Formula & System & Functional & Remark & Stable defect charge at EF − EV = 0, with EV that of Al0.25Ga0.75N [e] & Stable defect charge state at EF = EC of Al0.25Ga0.75N [e] \\
\hline
aluminum vacancy near the Al2O3/Al0.25Ga0.75N(0001) interface & 4.1 Å into the Al0.25Ga0.75N from interface 2, the N face, (000-1), of Al0.25Ga0.75N against Al2O3, at a site bonded to 4 N & r2SCAN meta-GGA & one site in one model; shallow levels aren't counted; the defect moves or rebonds away from this site & 3 & -3 \\